Task: estimate the r2SCANh result for GaMg$_{2}$AgS$_{4}$ (I$\bar{4}$2m).
Answer: calculated VBM–CBM gap 3.30 eV

Task: estimate the DFT-HSE06 result for RbCu3Se2 (P-3m1).
Answer: calculated VBM–CBM gap 2.65 eV

Task: estimate the DFT-HSE06 result for ScAsTe (Pnma).
Answer: calculated VBM–CBM gap 0.51 eV

Task: estimate the DD-RSH-CAM with spin-orbit coupling result for ScGaB$_{2}$O$_{6}$ (R$\bar{3}$).
Answer: calculated VBM–CBM gap 8.62 eV

Q: What does DFT-HSE06 give for Bi$_{2}$Sr$_{5}$Te$_{2}$S$_{6}$ (P$\bar{3}$m1)?
A: The calculated VBM–CBM gap is 1.77 eV.

Q: What does HSE06+D3 give for GeIBr (P3m1)?
A: The calculated VBM–CBM gap is 2.75 eV.

Q: What does DFT-r2SCAN give for PdNi$_{2}$Tm$_{5}$ (I4/mcm) (remark: 4f levels left out)?
A: The calculated VBM–CBM gap is 0.00 eV.

Task: estimate the DFT-HSE06 result for InY$_{4}$N$_{3}$ (P6$_{3}$/mmc).
Answer: calculated VBM–CBM gap 0.00 eV